Q: What does r²SCAN+rVV10 give for triclinic CsBi2Br7 [P-1, No. 2]?
A: The hole mass (at 5° from a) is 3.9 m_e, the hole mass (at 9° from the normal to the ac plane) is 5.7 m_e and the hole mass (at 6° from the normal to the ab plane) is 9.1 m_e.

Q: What does DFT (r2SCAN) give for cubic YMgPdIn [F-43m, No. 216]?
A: The electrons per atom (filled shells, In 5p) is 2.7 and the band centre from the Fermi level (filled shells, In 5p) is -2.19 eV.

Task: estimate the r²SCAN+rVV10 result for Ag2CdCl4 [I-42m].
Answer: field gradient Vzz (Ag) -4.62 ×10²¹ V/m², field gradient's asymmetry (Ag) 0.00, field gradient Vzz (Cd) -0.055 ×10²¹ V/m², field gradient's asymmetry (Cd) 0.00, field gradient Vzz (Cl) 7.63 ×10²¹ V/m² and field gradient's asymmetry (Cl) 0.52

Q: What does r²SCAN+rVV10 give for tetragonal La3AuN [P4/mbm, No. 127]?
A: The mean Bader basin volume (La) is 24.0 Å³, the mean Bader basin volume (Au) is 38.9 Å³ and the mean Bader basin volume (N) is 14.8 Å³.

Q: What does r²SCAN+rVV10 give for tetragonal SrPdBi [I4_1md, No. 109]?
A: The nearest neighbours (Pd–Bi) is 2.68 Å and the nearest neighbours (Sr–Pd) is 3.47 Å.

Q: What does DFT (r2SCAN) give for monoclinic Ca4Mg3Ir2 [C2/m, No. 12]?
A: The reflectance (450 nm) is 44 %, the reflectance (550 nm) is 51 %, the reflectance (633 nm) is 57 % and the reflectance (650 nm) is 58 %.

Q: What does DFT (r2SCAN) give for tetragonal CaZn2GaSi [I-4m2, No. 119] (remark: metallic, and in good metals electrons carry most of the heat)?
A: The electronic thermal conductivity by Wiedemann Franz at 300 K is 47 W/(m K), the bulk over shear modulus is 1.96, the longitudinal sound speed is 4.88 km/s, the transverse sound speed is 2.69 km/s, the mean sound speed is 3.00 km/s, the Debye temperature is 339 K and the minimum lattice thermal conductivity is 0.82 W/(m K).

Q: What does r²SCAN+rVV10 give for triclinic C28H26CuN4O10 [P-1, No. 2]?
A: The mean Bader basin volume (N) is 14.8 Å³, the mean Bader basin volume (H) is 4.9 Å³, the mean Bader basin volume (Cu) is 9.4 Å³, the mean Bader basin volume (C) is 9.7 Å³ and the mean Bader basin volume (O) is 17.3 Å³.